DFT results

We ran r²SCAN+rVV10 on a sheet of Ge2SSe (remark: doubtful: it relaxed to a cell whose proportions differ from the given one's by over 8%) and found that its calculated smallest direct gap is 1.965 eV.
We ran DFT (LDA) on Mg2TiSiO6 [#146] and found that its calculated smallest direct gap is 3.379 eV.